Calculated properties

## Bi1 La2 Te1 (No. 166), Se_Te defect, 1 of 7 replaced
BLYP results
remark: doubtful: it includes the strain energy of another functional's geometry
energy of substitution: -0.64 eV